DFT results

* 3C-SiC in F-43m, (110) surface, 7.7 Å film, hydrogen-capped: PBEsol+D3 IP 5.1 eV
* BeZnO2 in I-42d, (110) surface, 7.5 Å film: HSE06@PBE IP 7.7 eV